Calculated properties

When Si3Ge (P-4m2) with Cd on 6.25% of the Ge sites (7.5×10²⁰ cm⁻³) (ordered alloy, periodic array of neutral dopants, at the undoped r2SCAN lattice, no spin-orbit coupling) is calculated with LAK on r2SCAN geometries (remark: not checked against measurements; its carriers are neither clearly free nor bound; the valence band edge is ill-defined), the minority-spin VB edge shift (doped − undoped), lowest split level is -0.504 eV, the spectral weight of the lowest sublevel of the split VB edge for minority spin is 34 %, the shift of the second-lowest minority-spin VBM-derived level upon doping is 0.430 eV and the minority-spin spectral weight of the second-lowest level of the split valence band edge is 64 %.
When GaAlAs2 (space group P-4m2) in which Cd replaces 3.12% of the Al atoms (3.4×10²⁰ cm⁻³) (ordered alloy, periodic array of neutral dopants, at the undoped r2SCAN lattice, no spin-orbit coupling) is calculated with TASK on r2SCAN geometries (remark: not checked against measurements), the doping-induced shift of the lowest sublevel of the split valence band edge is -0.298 eV, the share of the valence-band-edge spectral weight in the lowest split level is 17 %, the energy of the second-lowest VBM-derived level in the doped crystal relative to the undoped VBM is 0.109 eV and the SW of the 2nd-lowest VBM sublevel is 82 %.
When InP (F-43m) with C replacing 1.56% of the In atoms (3.1×10²⁰ cm⁻³) (periodic array of neutral dopants, at the undoped r2SCAN+rVV10 lattice, site symmetry 3m, no spin-orbit coupling) is calculated with TASK on r2SCAN geometries (remark: not checked against measurements; another form is close in energy, and other methods may prefer it), the doping-induced shift of the lowest level of the split valence band edge (majority spin) is -0.018 eV, the spectral weight of the lowest level of the split valence band edge (majority spin) is 81 %, the shift of the second-lowest majority-spin VBM-derived level upon doping is 0.407 eV and the majority-spin spectral weight of the second-lowest level of the split valence band edge is 11 %.
When AlN (P63mc) with Se on 1.39% of the N sites (6.7×10²⁰ cm⁻³) (periodic array of neutral dopants, at the undoped r2SCAN lattice, site symmetry m, no spin-orbit coupling) is calculated with LAK on r2SCAN geometries (remark: not checked against measurements), the doping-induced shift of the lowest level of the split valence band edge (majority spin) is -0.331 eV, the spectral weight of the lowest level of the split valence band edge (majority spin) is 8 %, the shift of the second-lowest majority-spin VBM-derived level upon doping is 0.019 eV, the majority-spin spectral weight of the second-lowest level of the split valence band edge is 79 %, the doping-induced shift of the third-lowest split valence-band-edge level (majority spin) is 0.065 eV and the spectral weight of level 3 (third-lowest in energy) of the split valence band edge, majority spin is 10 %.
We ran r²SCAN on Zn2SnO4 (P4122) with In at 3.12% of the Zn positions and a dopant density of 7.7×10^20 cm^-3 (periodic array of neutral dopants, site beside 6 O, at the undoped r2SCAN lattice, site symmetry 2, no spin-orbit coupling) (remark: not checked against measurements; another form is close in energy, and other methods may prefer it) and found that its doping-induced shift of the lowest sublevel of the split valence band edge is -0.223 eV, its share of the valence-band-edge spectral weight in the lowest split level is 8 %, its energy of the second-lowest VBM-derived level in the doped crystal relative to the undoped VBM is -0.006 eV and its SW of the 2nd-lowest VBM sublevel is 88 %.
We ran HSE06 on r2SCAN+rVV10 geometries on C-substituted 2H-MoS2 (P63/mmc, 2.08% of S replaced, N_C = 7.7×10²⁰ cm⁻³) (bulk layered crystal, periodic array of neutral dopants, at the undoped r2SCAN+rVV10 lattice, no spin-orbit coupling) (remark: not checked against measurements) and found that its doping-induced shift of the lowest sublevel of the split valence band edge is -0.175 eV, its share of the valence-band-edge spectral weight in the lowest split level is 80 %, its energy of the second-lowest VBM-derived level in the doped crystal relative to the undoped VBM is 0.880 eV and its SW of the 2nd-lowest VBM sublevel is 16 %.
We ran HSE06 on r2SCAN geometries on the F-43m phase of BP with Cd-for-B substitution at 3.12% of the B positions (doping level 1.3×10²¹ cm⁻³) (periodic array of neutral dopants, at the undoped r2SCAN lattice, no spin-orbit coupling) (remark: not checked against measurements; its carriers are neither clearly free nor bound; the valence band edge is ill-defined) and found that its doping-induced shift of the lowest sublevel of the split valence band edge is -0.732 eV, its share of the valence-band-edge spectral weight in the lowest split level is 37 %, its energy of the second-lowest VBM-derived level in the doped crystal relative to the undoped VBM is 0.535 eV and its SW of the 2nd-lowest VBM sublevel is 58 %.
We ran TASK on r2SCAN geometries on MgZnO2 (Pmc21) with Hf on 12.5% of the Mg sites (2.6×10²¹ cm⁻³) (ordered alloy, periodic array of neutral dopants, at the undoped r2SCAN lattice, site symmetry m, no spin-orbit coupling) (remark: not checked against measurements; the host is distorted throughout the cell) and found that its doping-induced shift of the lowest sublevel of the split valence band edge is -0.463 eV, its share of the valence-band-edge spectral weight in the lowest split level is 30 %, its energy of the second-lowest VBM-derived level in the doped crystal relative to the undoped VBM is -0.025 eV and its SW of the 2nd-lowest VBM sublevel is 43 %.
We ran r²SCAN on SiGe (F-43m) with Mn replacing 3.12% of the Ge atoms (7.3×10²⁰ cm⁻³) (ordered alloy, periodic array of neutral dopants, at the undoped r2SCAN lattice, no spin-orbit coupling) (remark: not checked against measurements; its carriers are neither clearly free nor bound; the valence band edge is ill-defined) and found that its doping-induced shift of the lowest level of the split valence band edge (majority spin) is -0.401 eV, its spectral weight of the lowest level of the split valence band edge (majority spin) is 47 %, its shift of the second-lowest majority-spin VBM-derived level upon doping is 0.604 eV and its majority-spin spectral weight of the second-lowest level of the split valence band edge is 50 %.
When Si (Fd-3m) substitutionally doped with 1.5×10²¹ cm⁻³ Ti (3.12 at.%) (periodic array of neutral dopants, at the undoped r2SCAN lattice, no spin-orbit coupling) is calculated with TASK on r2SCAN geometries (remark: not checked against measurements), the doping-induced shift of the lowest sublevel of the split valence band edge is -0.214 eV, the share of the valence-band-edge spectral weight in the lowest split level is 83 %, the energy of the second-lowest VBM-derived level in the doped crystal relative to the undoped VBM is 2.450 eV and the SW of the 2nd-lowest VBM sublevel is 7 %.
We ran r²SCAN on Zn2SnO4 (P4122) with Ti at 3.12% of the Zn positions and a dopant density of 7.7×10^20 cm^-3 (periodic array of neutral dopants, site beside 6 O, at the undoped r2SCAN lattice, no spin-orbit coupling) (remark: not checked against measurements) and found that its doping-induced shift of the lowest level of the split valence band edge (majority spin) is -0.233 eV, its spectral weight of the lowest level of the split valence band edge (majority spin) is 7 %, its shift of the second-lowest majority-spin VBM-derived level upon doping is -0.005 eV and its majority-spin spectral weight of the second-lowest level of the split valence band edge is 82 %.
We ran TASK on r2SCAN geometries on c-BN:Cd (F-43m) with Cd_B on 6.25% of B sites, 5.3×10²¹ cm⁻³ (periodic array of neutral dopants, at the undoped r2SCAN lattice, no spin-orbit coupling) (remark: not checked against measurements; its carriers are neither clearly free nor bound; the valence band edge is ill-defined) and found that its doping-induced shift of the lowest level of the split valence band edge (majority spin) is -0.907 eV, its spectral weight of the lowest level of the split valence band edge (majority spin) is 43 %, its shift of the second-lowest majority-spin VBM-derived level upon doping is 0.629 eV and its majority-spin spectral weight of the second-lowest level of the split valence band edge is 43 %.
When Si3Ge (space group P-4m2) in which O replaces 2.08% of the Si atoms (7.5×10²⁰ cm⁻³) (ordered alloy, periodic array of neutral dopants, site beside 2 Si and 2 Ge, at the undoped r2SCAN lattice, site symmetry mm2, no spin-orbit coupling) is calculated with HSE06 on r2SCAN geometries (remark: not checked against measurements), the doping-induced shift of the lowest sublevel of the split valence band edge is -0.181 eV, the share of the valence-band-edge spectral weight in the lowest split level is 75 %, the energy of the second-lowest VBM-derived level in the doped crystal relative to the undoped VBM is 0.769 eV and the SW of the 2nd-lowest VBM sublevel is 14 %.
When GaP (F-43m) with Si on 3.12% of the P sites (7.7×10²⁰ cm⁻³) (periodic array of neutral dopants, at the undoped r2SCAN lattice, no spin-orbit coupling) is calculated with LAK on r2SCAN geometries (remark: not checked against measurements), the doping-induced shift of the lowest sublevel of the split valence band edge is -0.605 eV, the share of the valence-band-edge spectral weight in the lowest split level is 11 %, the energy of the second-lowest VBM-derived level in the doped crystal relative to the undoped VBM is 0.175 eV and the SW of the 2nd-lowest VBM sublevel is 88 %.
We ran TASK on r2SCAN geometries on P-substituted In2O3 (Ia-3, 6.25% of the In sublattice, dopant concentration 1.9×10²¹ cm⁻³) (periodic array of neutral dopants, site beside 6 O, at the undoped r2SCAN lattice, site symmetry 2, no spin-orbit coupling) (remark: not checked against measurements; the host is distorted throughout the cell; the valence band edge is ill-defined) and found that its doping-induced shift of the lowest sublevel of the split valence band edge is -0.685 eV, its share of the valence-band-edge spectral weight in the lowest split level is 7 %, its energy of the second-lowest VBM-derived level in the doped crystal relative to the undoped VBM is -0.424 eV, its SW of the 2nd-lowest VBM sublevel is 19 %, its energy shift with doping of the third-lowest level split from the valence band edge is -0.259 eV and its spectral weight of the third-lowest level of the split top of the valence band is 11 %.
When the F-43m phase of BP with O-for-P substitution at 3.12% of the P positions (doping level 1.3×10²¹ cm⁻³) (periodic array of neutral dopants, at the undoped r2SCAN lattice, site symmetry 3m, no spin-orbit coupling) is calculated with HSE06 on r2SCAN geometries (remark: not checked against measurements), the doping-induced shift of the lowest level of the split valence band edge (majority spin) is -0.223 eV, the spectral weight of the lowest level of the split valence band edge (majority spin) is 21 %, the shift of the second-lowest majority-spin VBM-derived level upon doping is -0.126 eV, the majority-spin spectral weight of the second-lowest level of the split valence band edge is 63 %, the doping-induced shift of the third-lowest split valence-band-edge level (majority spin) is 0.493 eV and the spectral weight of level 3 (third-lowest in energy) of the split valence band edge, majority spin is 10 %.
We ran r²SCAN on the F-43m phase of SiGe with Zn-for-Si substitution at 6.25% of the Si positions (doping level 1.5×10²¹ cm⁻³) (ordered alloy, periodic array of neutral dopants, at the undoped r2SCAN lattice, no spin-orbit coupling) (remark: not checked against measurements) and found that its doping-induced shift of the lowest sublevel of the split valence band edge is -0.813 eV, its share of the valence-band-edge spectral weight in the lowest split level is 15 %, its energy of the second-lowest VBM-derived level in the doped crystal relative to the undoped VBM is 0.395 eV and its SW of the 2nd-lowest VBM sublevel is 82 %.